Simulation summary

Q: What does DD-PBE0 on HSE06 geometries give for the complex formed by substitutional Ga on the Si site and substitutional N on the O site in α-quartz SiO2 (charge 0, spin 1, about C1 symmetry, nucleus: O with 1 Si at 1.59 Å and 1 Ga at 1.77 Å, 2.86 Å from the atom with the most spin)?
A: The isotropic part of the ¹⁷O hyperfine tensor is -2.45 MHz, the A_dip(¹⁷O) (A∥ = A_iso + 2A_dip) is -1.15 MHz, the ¹⁷O NQCC is -4.86 MHz and the net spin within the atom's Voronoi cell is 0.009 electrons.

Q: What does PBEsol on HSE06 geometries give for a Ni interstitial defect in baddeleyite-type HfO2 (charge +1, spin 1/2, about Ci symmetry, nucleus: O with 1 Ni at 1.98 Å and 3 Hf at 2.09 to 2.17 Å, 1.98 Å from the atom with the most spin, mean of 2 alike)?
A: The isotropic part of the ¹⁷O hyperfine tensor is -24.9 MHz, the A_dip(¹⁷O) (A∥ = A_iso + 2A_dip) is -9.28 MHz, the ¹⁷O NQCC is -2.44 MHz and the net spin within the atom's Voronoi cell is 0.051 electrons.

Task: estimate the HSE06 result for interstitial Al in alpha-Al2O3 (R-3c) (charge -2, spin 1/2, about C3 symmetry, nucleus: O with 4 Al at 1.85 to 1.94 Å, 1.89 Å from the atom with the most spin, mean of 3 alike) (remark: the state is in doubt).
Answer: isotropic part of the ¹⁷O hyperfine tensor -47.5 MHz, A_dip(¹⁷O) (A∥ = A_iso + 2A_dip) -7.19 MHz, ¹⁷O NQCC -2.35 MHz, nuclear quadrupole coupling asymmetry η 0.32, net spin within the atom's Voronoi cell 0.053 electrons and spin-up minus spin-down s occupation in the atom's PAW sphere 0.005 electrons

Q: What does r2SCAN on HSE06 geometries give for interstitial O next to interstitial O in beta-Ga2O3 (C2/m) (charge +1, spin 1/2, about C1 symmetry, nucleus: O with 1 O at 1.43 Å and 2 Ga at 1.89 to 1.94 Å, 2.46 Å from the atom with the most spin) (remark: this charge is never the stable one; in a test radical the isotropic part was over 25% off the all-electron value)?
A: The isotropic part of the ¹⁷O hyperfine tensor is -4.31 MHz and the A_dip(¹⁷O) (A∥ = A_iso + 2A_dip) is -5.58 MHz.